Task: estimate the r2SCAN+rVV10 with HSE06 band edges result for P42/nmc ZrO2(001) on Fm-3m SrO(100), fit 2.
Answer: valence offset (film less substrate) -2.23 eV and conduction offset (film less substrate) -1.31 eV

Q: What does r2SCAN+rVV10 give for SiO2 (101) (I-42d)/As2O5 (110)?
A: The shortest distance across is 1.67 Å.

Q: What does r2SCAN give for Al3Sb on top of a-ZrO2 (remark: a learned potential made the glass)?
A: The work function of the parted electrode is 4.20 eV and the unrelaxed work of separation is 1.86 J/m².

Q: What does r2SCAN+rVV10 with HSE06 band edges give for a film of ThN (110) on SrNb2O6 (101) (remark: this method failed a lab check: a barrier's change between two metals on one substrate)?
A: The electron barrier is 0.240 eV and the hole barrier is 4.27 eV.